* F/NH-terminated amorphous Si₃N₄ (4.3 F nm⁻², 4.3 NH nm⁻²), reaction N-H* + Ru(tmm)(CO)3 → N-Ru(CO)3(tmm·H)* (Ru(tmm)(CO)3 = tricarbonyl(trimethylenemethane)ruthenium), simulation cell cross-section 1.16 nm²: rev-vdW-DF2//r2SCAN+rVV10 (remark: not checked against measurements; its edge-sharing tetrahedra may be unusually reactive; one patch of a glass that a learned potential made; the slab has a lower form) reaction energy (from the separated reactants to the adsorbed products) -0.27 eV
* freestanding HfO₂ membrane with (101) faces and 6 cation layers, derived from the tetragonal P42/nmc polymorph, 2 Gd on Hf sites and 1 O vacancy per 45 Å² cell, dopants in the innermost layers, clean surfaces, indices of the 3.6 × 3.6 × 5.2 Å bulk cell: r2SCAN on r2SCAN+rVV10 geometries (remark: not checked against measurements; the doped film is only metastable) solution energy (taking up bixbyite Gd2O3 and giving off monoclinic HfO2) -0.220 eV per Gd, magnitude of the change on doping in the vacuum-level step 0.42 eV
* bare copper(111), reaction [C6H3N3]H* + RuO4 → [C6H3N3]ORuO2(OH)* at a full inhibitor layer of benzotriazole (bound by benzotriazole → C6H4N3* + ½ H2; 4.7 per nm²), at a gas pressure of 10 Pa, in a 1.48 nm² simulation cell: transition-state theory on r2SCAN+rVV10 (remark: not checked against measurements; from a constrained structure, not a true saddle; with estimated vibrations) log10 of the reverse rate constant in s⁻¹ (250 °C) -5.1, log10 of the reaction probability per collision (250 °C) -4.3
* one Hf atom on defect-free freestanding single-layer 1H-MoTe₂: RPBE on r2SCAN+rVV10 geometries (remark: the same calculation in r2SCAN+rVV10 missed its lab check; the top is a crossing of two electronic states) energy relative to the free atom (at the transition state for passing through) -0.97 eV
* wurtzite Al₀.₆₇Sc₀.₃₃N alloyed with Lu at 8.33% of the cation sites, stress-free, Al₂₈Sc₁₆Lu₄N₄₈ SQS supercell, one configuration, monodomain: DFT-HSE06 (remark: not checked against measurements) piezoelectric constant e33 2.65 C/m², piezoelectric constant e31 -0.73 C/m², piezoelectric constant e15 -0.23 C/m², piezoelectric constant e31,f of a clamped film -2.60 C/m²
* C15 Laves phase Pd₂Ba (Fd3̄m), r²SCAN geometry: PBEsol + Boltzmann transport with a constant mean free path (remark: not checked against measurements) transverse orbital magnetoresistance Δρ/ρ (averaged over three axes, with field times mean free path at 100 T nm) 2.1 %, transverse orbital magnetoresistance Δρ/ρ (averaged over three axes, with field times mean free path at 1000 T nm) 110 %, longitudinal orbital magnetoresistance Δρ/ρ (averaged over three axes, with field times mean free path at 100 T nm) 0.36 %, longitudinal orbital magnetoresistance Δρ/ρ (averaged over three axes, with field times mean free path at 1000 T nm) 5.7 %
* bare anatase TiO₂(101), etch step CF4(g) → CF3 (on 1 O) + F (on 1 Ti) (CF4 breaking its C-F bond), 1.16 nm^2 surface supercell: transition-state theory on rev-vdW-DF2//r2SCAN+rVV10 (remark: not checked against measurements) log10 of the rate of crossing the barrier in s⁻¹ (from the gas at 1 Torr, per free site, 25 °C) -33.0, log10 of the rate of crossing the barrier in s⁻¹ (from the gas at 1 Torr, per free site, 250 °C) -17.8, log10 of the rate of crossing the barrier in s⁻¹ (from the gas at 1 Torr, per free site, 600 °C) -9.5, log10 of the rate constant of crossing the barrier in s⁻¹ (from the adsorbed state, 25 °C) -25.3, log10 of the rate constant of crossing the barrier in s⁻¹ (from the adsorbed state, 250 °C) -9.2
* (OH + H)/GaN(101̄0) (1 OH per top Ga site, 1 H per top N site), etch step *Ga + *NH2 + HF(g) → *Ga-F + NH3(g) (HF turning NH2 into NH3; once the site has reacted with 1 HF), supercell cross-section 0.99 nm²: RPBE//r2SCAN+rVV10 (remark: not checked against measurements; a better way to the gas may need less) desorption energy of the gaseous product -0.44 eV
* interstitial H near the interface of ZrO₂/SiO₂ on Si(001), 1.0 Å into the Si from interface 1, the upper (001) face of Si against SiO2, bonded to 2 Si at charge +1, bonded to 1 Zr at charge -1: HISS (remark: one site in one model; its depth differs with its charge; the same calculation in HSE06 missed its lab check) transition level above valence band of Si (+1/-1) 0.28 eV
* D022 TiAl₃ (I4/mmm): optB88-vdW change in relaxed volume from rev-vdW-DF2's 0.6 %
* Heusler GaNbNi₂, r²SCAN geometry: DFT-r2SCAN (remark: the lattice has imaginary phonons at 295 K in one or more functionals) product ρλ of resistivity and mean free path (constant mean free path) 12.5 ×10⁻¹⁶ Ω m²
* CaF₂ (Fm3̄m), Zn at an interstitial site: r2SCAN with HSE06 band edges (remark: a lower state may be missing; a further charge may be stable) highest stable charge 2 e, lowest stable charge -2 e
* amorphous Ga₂O₃ (a-Ga₂O₃), Ga atom (neighbours O at 1.82, 1.84, 1.87 and 1.88 Å; nearest metal Ga at 2.91 Å; 4.51 Å from the defect) at an O vacancy (charge +1; the missing O was bonded to 4 Ga; nearest metals Ga at 1.7 Å, Ga at 2.1 Å, Ga at 2.2 Å, Ga at 2.3 Å and Ga at 3.3 Å): HSE06 on r2SCAN geometries (remark: a learned potential made the glass; this form is never the stable one in HSE06) net s spin on the atom (in its PAW sphere) 0.003 electrons, net p spin on the atom (in its PAW sphere) 0.004 electrons, net d spin on the atom (in its PAW sphere) 0.001 electrons
* formation of P(O)(OH)₂(OGeCl₃) and GeH₃(OH) from H₃PO₄ and GeCl₃(OGeH₃) in aqueous solution, undissociated solutes at 1 mol L⁻¹ in pure water, no explicit solvent molecules: LC-ωPBE-D3(BJ)/SMD//B3LYP-D4 (remark: checked against only a few measurements) Gibbs energy of reaction at 25 °C 22.0 kJ/mol
* SiO2 on Si(001) (model 2), Si dangling bond (backed by three Si, a centre of the Pb family) near the interface, 1.2 Å into the Si from interface 2, total charge 0, reaction: Si-H + H2O → Si-OH + H2: DFT-HSE06 (remark: one path at one site in one model; not checked against measurements) reaction energy (final less initial state) -0.22 eV
* bimolecular gas-phase O-transfer step from MoOCl₃ + CO to MoCl₃ + CO₂: CCSD(T)//ωB97X-D3(BJ) (remark: the same calculation in ωB97M-V missed its lab check on transition metals' reaction enthalpies) reaction enthalpy at 298 K 67.2 kJ/mol